{"compound": "ordered Sc0.5In1.5TiZnN", "space_group": "Fmmm, no. 69", "method": "DFT (r2SCAN)", "volume [Å³/atom]": 17.0}